Computed values

Calculations on monoclinic CaGeP (P2₁/m) with DFT (r2SCAN) yield a V/N of 25.1 Å³ per atom. Calculations on cubic Mn₂OTi₄ (Fd3̄m) (double counting: fixed, bands: pbesol, kelvin: 600) with PBEsol+DMFT at 600 K with a fixed double counting, paramagnetic yield a band gap of the paramagnetic state from DMFT of 0.0 eV, a m*/m_band (DMFT) of 1.34, a Sommerfeld coefficient γ per formula unit from DMFT of 15.2 mJ/(mol K²), a local magnetic moment at long times in dynamical mean-field theory of 0.48 Bohr magnetons and an instantaneous local moment from dynamical mean-field theory of 2.18 Bohr magnetons. With DFT (r2SCAN), we obtain for filled skutterudite As₁₂CaFe₄(3 1 0) surface a surface energy γ of 1.05 J m-2. With HSEsol, we obtain for Hg3SeS2 (Cc) a V/N of 26.1 Å³ per atom.